Simulation summary

Calculations on La2ScPt4Zn3 (P-4m2) with DFT-r2SCAN yield a Sc quadrupolar coupling constant CQ (absolute value) of 4.94 MHz and a highest ν_NQR(Sc) of 1.06 MHz. With DFT-r2SCAN, we obtain for Sr2(CN2)Br2 (C2/m, no. 12) a Br quadrupolar coupling constant CQ (absolute value) of 14.0 MHz and a highest ν_NQR(Br) of 7.48 MHz. With r2SCAN+rVV10, we obtain for C10H16BrN2S4Sb (P-1, no. 2) a Br quadrupolar coupling constant CQ (absolute value) of 178 MHz and a highest ν_NQR(Br) of 89.0 MHz. With DFT-r2SCAN, we obtain for LaZnGeO (P4/nmm, no. 129) a Ge quadrupolar coupling constant CQ (absolute value) of 3.57 MHz, a highest ν_NQR(Ge) of 0.595 MHz, a principal EFG component Vzz at the O site of 0.73 ×10²¹ V/m², an asymmetry parameter η of the O EFG tensor of 0.00, an O quadrupolar coupling constant CQ (absolute value) of 0.451 MHz and a highest ν_NQR(O) of 0.135 MHz. Calculations on SrBe2H6 (C2/m) with DFT-r2SCAN yield a Be quadrupolar coupling constant CQ (absolute value) of 0.861 MHz and a highest ν_NQR(Be) of 0.480 MHz. With DFT-r2SCAN, we obtain for Ca2LaPt9 (R-3m) a La quadrupolar coupling constant CQ (absolute value) of 75.7 MHz and a highest ν_NQR(La) of 16.2 MHz. With DFT-r2SCAN, we obtain for Sc2MoFe3 (P63/mmc) a Mo quadrupolar coupling constant CQ (absolute value) of 4.91 MHz, a highest ν_NQR(Mo) of 1.47 MHz, a principal EFG component Vzz at the Fe site of -4.16 ×10²¹ V/m² and an asymmetry parameter η of the Fe EFG tensor of 0.17. With DFT-r2SCAN, we obtain for CoGaSn (C2/m, no. 12) a Ga quadrupolar coupling constant CQ (absolute value) of 19.7 MHz, a highest ν_NQR(Ga) of 10.3 MHz, a principal EFG component Vzz at the Sn site of -14.9 ×10²¹ V/m² and an asymmetry parameter η of the Sn EFG tensor of 0.52. Calculations on C13H14BrNO3 (C2, no. 5) with r2SCAN+rVV10 yield a Br quadrupolar coupling constant CQ (absolute value) of 528 MHz and a highest ν_NQR(Br) of 264 MHz. With DFT-r2SCAN, we obtain for LaNiRhGaAs (P4/nmm) a Ni quadrupolar coupling constant CQ (absolute value) of 6.27 MHz, a highest ν_NQR(Ni) of 3.13 MHz, a principal EFG component Vzz at the Rh site of -3.12 ×10²¹ V/m², an asymmetry parameter η of the Rh EFG tensor of 0.00, a principal EFG component Vzz at the Ga site of -1.18 ×10²¹ V/m² and an asymmetry parameter η of the Ga EFG tensor of 0.00. Calculations on ScPdAu4 (C2/m, no. 12) with DFT-r2SCAN yield a Pd quadrupolar coupling constant CQ (absolute value) of 227 MHz and a highest ν_NQR(Pd) of 67.9 MHz. With r2SCAN+U, we obtain for Mn2VO6 (P42/mnm, no. 136) a V quadrupolar coupling constant CQ (absolute value) of 10.9 MHz and a highest ν_NQR(V) of 2.28 MHz. With DFT-r2SCAN, we obtain for HfTi2Ga2 (P4/mbm, no. 127) a Ti quadrupolar coupling constant CQ (absolute value) of 16.1 MHz, a highest ν_NQR(Ti) of 3.39 MHz, a principal EFG component Vzz at the Ga site of 6.10 ×10²¹ V/m², an asymmetry parameter η of the Ga EFG tensor of 0.45, a Ga quadrupolar coupling constant CQ (absolute value) of 25.2 MHz and a highest ν_NQR(Ga) of 13.0 MHz. With DFT-r2SCAN, we obtain for NbRuB3 (Cmcm, no. 63) a Ru quadrupolar coupling constant CQ (absolute value) of 51.9 MHz and a highest ν_NQR(Ru) of 14.0 MHz. With r2SCAN+rVV10, we obtain for NaTl2AsCl6 (R-3, no. 148) a Cl quadrupolar coupling constant CQ (absolute value) of 24.2 MHz and a highest ν_NQR(Cl) of 12.1 MHz. Calculations on Ta2Mn2Ir2GaAl (P-4m2, no. 115) with DFT-r2SCAN yield a Ga quadrupolar coupling constant CQ (absolute value) of 0.456 MHz, a highest ν_NQR(Ga) of 0.228 MHz, a principal EFG component Vzz at the Al site of -0.036 ×10²¹ V/m², an asymmetry parameter η of the Al EFG tensor of 0.00, an Al quadrupolar coupling constant CQ (absolute value) of 0.127 MHz and a highest ν_NQR(Al) of 0.038 MHz.